Simulation summary

At the LC-ωPBE-D3(BJ)/SMD//B3LYP-D4 level, Sn–O bond cleavage in Sn(OH)-OSnOH (a cluster model of SnO) by H<sub>3</sub>PO<sub>4</sub> in aqueous solution (3 further explicit waters, etchant at 1 mol/L, a path on which the metal first binds the new group) (remark: this method missed its lab check; rough, as its top isn't a saddle; the metal has fewer neighbors than in many solids, so may react far more easily than its film; the metal may hold too few waters; ωB97M-V's barriers on metals are below measured ones; forms with a further bridge, which can be much lower, were left out) shows a Gibbs energy of activation at 25 °C taken as the largest increase from the reactants or any preceding minimum of 26.9 kJ mol⁻¹ and a per-bond log10 TST rate (rate in s⁻¹) for 1 M etchant at T = 25 °C of 8.1.
According to PBEsol, the band of the bend of GeH bonded to three Si (mixed with the bend of SiH bonded to four Si; 2 modes per cell) at the reacting site before the step H* + H* → H2(g) (at an adatom and the nearest rest atom (Si-H and Ge-H)) on otherwise clean Si(111)-2×2 with adatoms (1.5 nm² cell) (remark: not checked against measurements) has a per-cell infrared absorption intensity for light polarized normal to the surface of 0.0 km/mol.
At the r2SCAN level, an In atom (bonded to 5 O; 3.37 Å from the defect) at interstitial H (charge +1; as a hydroxyl; nearest metals Zn at 2.3 Å, Zn at 2.4 Å, Zn at 2.6 Å, Zn at 2.6 Å and Zn at 2.6 Å) in indium zinc oxide (amorphous, 1 In per 2 Zn) (remark: such values missed their lab check, which had only other elements; a learned potential made the glass; the sign means little, as η is near 1) shows a C_Q (e²qQ/h) of ¹¹⁵In of -287 MHz and an asymmetry parameter of the nuclear quadrupole interaction of 0.91.
According to DD-PBE0 on HSE06 geometries, a Mg-on-Ga substitution neighboring a B-on-Ga substitution in gallium nitride (GaN) (charge 0, spin 1/2, about C1 symmetry, nucleus: B with 3 N at 1.48 to 1.55 Å, part of the defect, 2.79 Å from the atom with the most spin) has an isotropic ¹¹B hyperfine coupling constant of -0.48 MHz, a dipolar hyperfine coupling T of ¹¹B (A∥ = a<sub>iso</sub> + 2T) of 0.61 MHz, a nuclear quadrupole coupling constant of ¹¹B of 3.58 MHz and a Voronoi spin population of the atom of -0.001 electrons.
At the rev-vdW-DF2//r2SCAN+rVV10 level, the reaction Co(hfac)* + Hhfac(g) → Co(hfac)2* + 0.5 H2(g) at the added Co atom (originally bonded to 3 Co) on Co(0001) with an adatom (1.31 nm² cell) (remark: not checked against measurements; a state may be metastable; crowded by its periodic images) shows a ΔE of ligand uptake of -2.00 eV.
According to DD-PBE0 on HSE06 geometries, a Ta-on-Hf substitution neighboring a C-on-O substitution in ordered Hf<sub>0.5</sub>Zr<sub>0.5</sub>O<sub>2</sub> (Pc) (polar orthorhombic phase, Hf and Zr in alternate (001) planes, charge 0, spin 1/2, on the O site with 2 Hf and 1 Zr at a mean 2.11 Å, about C1 symmetry, nucleus: Zr with 6 O at 2.04 to 2.30 Å and 1 C at 2.26 Å, 2.26 Å from the atom with the most spin) (remark: hardly checked against measurements for such a metal; this charge is never the stable one; the isotropic part lacks core polarization) has a ⁹¹Zr anisotropic hyperfine coupling constant b (A∥ = a + 2b) of -1.38 MHz.
According to r2SCAN+rVV10, a Ga atom (in C2H5Ga; bonded to C, and to 3 N of the surface) of reacted GaEt3 (split into C2H5Ga (on N) and 2 × C2H5 (on Si)) on clean β-Si<sub>3</sub>N<sub>4</sub>(0001) surface (coverage 0.67 per nm²) (remark: the surface is metastable, as it has a lower form; other products may be lower) has a d_Ga-C of 2.00 Å, a shortest Ga–N bond length to the surface of 2.01 Å, a d<sub>max</sub>(Ga–N_surf) of 2.12 Å and a z coordinate relative to the highest non-hydrogen atom of the slab without adsorbate of 0.3 Å.
According to PBEsol ΔSCF on r2SCAN geometries, a Ta atom (bonded to 4 O at 1.72 to 1.94 Å; 3.0 Å into the amorphous Ta2O5 from the electrode's outer plane) in a stack of TiN(001)/amorphous Ta<sub>2</sub>O<sub>5</sub>/TiN(001) (remark: atoms' shifts narrowly missed their lab check; one small model of the interface; a final state screened by an electron from the metal, up to 1 eV under the poorly screened one; the oxide's binding energies are probably too high) has a Ta 4f binding energy relative to gas-phase TaF<sub>5</sub> (solid referenced to the Fermi level, gas to the vacuum level) of -10.23 eV.
According to HSE06, the Ti interstitial in dysprosium oxide (Dy<sub>2</sub>O<sub>3</sub>) (Ia-3) (with the pure elements as reservoirs) (remark: a lower state may be missing; a hybrid suits this metal reservoir poorly; the guest's 4f shell is frozen; not checked against measurements) has an E<sub>form</sub> (E<sub>F</sub> at midgap) of 0.01 eV, a defect charge state q (E<sub>F</sub> at midgap) of 3 e, a formation energy at the VBM for charge state +4 of -10.63 eV, a formation energy at the VBM for charge state +3 of -8.18 eV, a formation energy at the VBM for charge state +2 of -5.26 eV and a formation energy at the VBM for charge state +1 of -1.19 eV.
According to r2SCAN-D4/SMD//B3LYP-D4, the aqueous cleavage of the Si-N bond of Si(NH2)3-NHBH2 (a cluster model of SiBN) by water (helped by H3PO4) (3 further explicit waters, etchant at 1 mol/L, associative path) (remark: this method missed its lab check; in ωB97M-V/SMD it lies below a neighboring minimum, so is no barrier from that side) has a G(TS3, H transfer) − G(isolated reactants) at 25 °C of -74.1 kJ mol⁻¹.
At the r2SCAN level, vacancy-mediated Hf diffusion in Ru<sub>2</sub>Al<sub>3</sub> intermetallic (I4/mmm) (starting from Hf on Ru's site and a vacancy of Ru, whose lowest pair has Hf moved to Al's site, rich limits set by the pure elements or spontaneous vacancies, ignoring other compounds) (remark: this method missed its lab check; an upper bound; diffusion in real samples may be far faster) shows an activation energy for diffusion including vacancy formation in the ruthenium-rich limit of 5.51 eV and an activation energy for diffusion including vacancy formation in the aluminum-rich limit of 3.60 eV.
At the r2SCAN level, a Zn atom (bonded to 3 O and 1 H; to 4 O without the defect; 1.72 Å from the defect) at an O vacancy holding one H (charge -1; as H on metal; the missing O was bonded to 2 Ga and 1 Zn; nearest metals Ga at 1.2 Å, Ga at 1.8 Å, Zn at 2.1 Å, Ga at 3.4 Å and Ga at 3.7 Å) in amorphous Ga-Zn oxide (Ga:Zn = 1:1) (remark: not checked against measurements; a learned potential made the glass; metals trap two of the electrons; without the cell's charged background, about 0.2 eV higher per unit of positive charge; with the core hole its sign may differ) shows an initial-state Zn 1s core-level binding energy shift relative to the Zn average in the defect-free film of 0.63 eV and an initial-state Zn 1s core-level shift (CLS) from the same atom's binding energy in the pristine structure of 0.68 eV.
At the HSE06 level, S on O's site next to S on O's site in beta-Ga2O3 (C2/m) (charge +1, spin 1/2, on the O site with 3 Ga at a mean 1.91 Å and the O site with 3 Ga at a mean 1.91 Å, about Ci symmetry, nucleus: Ga with 5 O at 1.93 to 2.09 Å and 1 S at 2.36 Å, 2.36 Å from the atom with the most spin, mean of 2 alike) (remark: this charge is never the stable one; the isotropic part lacks core polarization) shows a gallium-69 hyperfine parameter along the principal axis of weakest coupling of 183 MHz, a middle principal value of A(⁶⁹Ga) by magnitude of 184 MHz and a principal value of A(⁶⁹Ga) with the greatest magnitude of 231 MHz.
According to binary-encounter-Bethe (BEB) theory on G0W0 levels//ωB97X-D3(BJ), gaseous ZrCl2(OEt) (name: dichloro(ethoxo)zirconium) (remark: not checked against measurements) has a Maxwellian-averaged ionization rate coefficient at an electron temperature of 2 eV of 6.6e-16 m³/s, a Maxwellian-averaged ionization rate coefficient at an electron temperature of 3 eV of 4.6e-15 m³/s, a Maxwellian-averaged ionization rate coefficient at an electron temperature of 5 eV of 2.8e-14 m³/s and a Maxwellian-averaged ionization rate coefficient at an electron temperature of 10 eV of 1.4e-13 m³/s.
At the HSE06 ΔSCF level, an O atom (bonded to 3 Hf at 2.01 to 2.09 Å; 2.4 Å from the defect's centre; 3.3 Å into the monoclinic HfO2 from the interface) at an O vacancy (charge 0; 2.5 Å into the monoclinic HfO2 from the interface) in a stack of monoclinic HfO2(001) on amorphous SiO2 (remark: atoms' shifts narrowly missed their lab check; one small model of the interface) shows an O 1s chemical shift relative to the same atom in the absence of the defect of 0.03 eV.
According to LAK on r2SCAN geometries, InAlP<sub>2</sub> (P-4m2) doped with tin to 3.4×10²⁰ cm⁻³ (3.12% of the indium sites) (ordered alloy, periodic array of neutral dopants, at the undoped r2SCAN lattice, no spin-orbit coupling) (remark: not checked against measurements; its carriers are neither clearly free nor bound) has a Sn character at the bottom of the conduction band of 4.1 % and a conduction-band-edge spin splitting ΔE<sub>c</sub> (minority − majority) of 0.014 eV.